DFT results

Formula & Case & Method & Remark & (+1/-1) CTL below the CBM (hydridic H only at charge -1) [eV] \\
\hline
interstitial H in amorphous InGaZnO4 (cooled at 3 K/ps) & mean over sites & HSE06 (relaxed in HSE06) & a learned potential made the glass; not checked against measurements; the RPA puts such levels lower in energy & -0.90 \\